Simulation summary

formula, symmetry, method, remark, net spin moment [μB/atom]
Nb2VSe4, P21/m, r2SCAN, -, 0.00
orthorhombic Gd3Ir2Te, "Pmn21, No. 31", r2SCAN+rVV10, the magnetic order is undecided, 3.58
HgAl2SiO6, C2, r2SCAN, -, 0.00
Heusler Ru2TaGa, -, r2SCANh, -, 0.00
rhombohedral Mg4Al11O20, "R-3m, No. 166", r2SCAN, -, 0.00
orthorhombic Sr23O22(O2)2, "Pmmm, No. 47", r2SCAN, the magnetic order is undecided, 0.04
Ca5Cu6PbP6, P-31m, r2SCAN, -, 0.00
cubic La3Al, "Pm-3m, No. 221", r2SCAN, -, 0.00